Calculated properties

According to r2SCAN+rVV10, NaPb4Se5 (No. 71) has a bulk modulus of 48 GPa.
At the r2SCAN+D4 level, ZnPSeS2 (No. 12) shows a bulk modulus of 32 GPa.